Task: estimate the r²SCAN shifted to the HSE06 gap result for KNaCmF₆ [P3̄, trigonal].
Answer: refractive index at long wavelengths 1.71, electronic permittivity 2.91, refractive index at 589 nm 2.05, birefringence at long wavelengths 0.060, birefringence at 589 nm 0.236 and onset of direct absorption at 1 per μm 2.20 eV